Simulation summary

Crystal, Symmetry, System, Theory, Remark, Result
cubic boron monoarsenide, "F-43m, no. 216", "chromium replacing boron (Cr_{B}), 300 K, defect conc. 1E20/cm3, q = +1, 2 unpaired e⁻, relaxation-time approx., excl. free-carrier scattering", PBEsol (partly with r²SCAN force constants) + T-matrix and Boltzmann transport, "the same calculation in r2SCAN missed its lab check on dopants that give free carriers; leaves out scattering by the defect's spin or reorientation; from a small supercell, whose images affect the defect strongly", cut-off frequency below which phonon modes account for 50% of the lattice heat conduction 3.1 THz; phonon mean free path ℓ at which the normalised accumulated κ is 50% 170 nm
elemental silicon, -, "interstitial argon atom (Ar_{i}), neutral defects, 1 × 10²⁰ cm⁻³, 300 K, RTA", r²SCAN + T-matrix and Boltzmann transport, this method missed its lab check, cut-off frequency below which phonon modes account for 50% of the lattice heat conduction 1.5 THz; phonon mean free path ℓ at which the normalised accumulated κ is 50% 1900 nm
zinc-blende Ge0.5Si0.5, -, "iron replacing germanium (Fe_{Ge}), ordered approximant, q = -1 defect with 1 unpaired e⁻, 1E20 defects/cc, 300 K, relaxation-time approx., free-carrier scattering not included", HSE06 (partly with r²SCAN force constants) + T-matrix and Boltzmann transport, "the same calculation in r2SCAN missed its lab check on dopants that give free carriers; leaves out scattering by the defect's spin or reorientation; rough, as its electronic state depends on the k-points; the real, disordered material conducts heat much less well", cut-off frequency below which phonon modes account for 50% of the lattice heat conduction 3.1 THz; phonon mean free path ℓ at which the normalised accumulated κ is 50% 59 nm
gallium monoarsenide, -, "carbon replacing gallium (C_{Ga}), BTE-RTA, T = 300 K, q = +1, n_def = 1e20 cm⁻³, carrier-phonon scattering not included", HSE06 (partly with r²SCAN force constants) + T-matrix and Boltzmann transport, the same calculation in r2SCAN missed its lab check on dopants that give free carriers; the defect's scattering is probably a little low, cut-off frequency below which phonon modes account for 50% of the lattice heat conduction 1.5 THz; phonon mean free path ℓ at which the normalised accumulated κ is 50% 300 nm
alpha-aluminum(III) oxide, -, RTA solution of the Boltzmann transport equation at 300 K, r²SCAN + Boltzmann transport (3- and 4-phonon and isotope scattering), -, cut-off frequency below which phonon modes account for 10% of the lattice heat conduction 1.6 THz; cut-off frequency below which phonon modes account for 50% of the lattice heat conduction 5.2 THz; cut-off frequency below which phonon modes account for 90% of the lattice heat conduction 13 THz
gallium monophosphide, -, "arsenic replacing phosphorus (As_{P}), neutral defects, 1 × 10²⁰ cm⁻³, 300 K, RTA", PBEsol (partly with r²SCAN force constants) + T-matrix and Boltzmann transport, the same calculation in r2SCAN missed its lab check, cut-off frequency below which phonon modes account for 50% of the lattice heat conduction 1.8 THz; phonon mean free path ℓ at which the normalised accumulated κ is 50% 570 nm
cubic carbon, "Fd-3m, no. 227", "interstitial oxygen atom (O_{i}), neutral defects, 1 × 10²⁰ cm⁻³, 300 K, RTA", HSE06 (partly with r²SCAN force constants) + T-matrix and Boltzmann transport, "the same calculation in r2SCAN missed its lab check; from a small supercell, whose images affect the defect strongly", cut-off frequency below which phonon modes account for 50% of the lattice heat conduction 7.5 THz; phonon mean free path ℓ at which the normalised accumulated κ is 50% 1100 nm
ZnInGaO4, R3m, "Ta on In's site, ordered model, charge +2, no free-carrier scattering, 1e20 defects/cm³, 300 K, relaxation-time approximation", r²SCAN + T-matrix and Boltzmann transport, "this method missed its lab check on dopants that give free carriers; the defect's scattering is probably a little low; the real, disordered material conducts heat much less well", cut-off frequency below which phonon modes account for 50% of the lattice heat conduction 1.4 THz; phonon mean free path ℓ at which the normalised accumulated κ is 50% 230 nm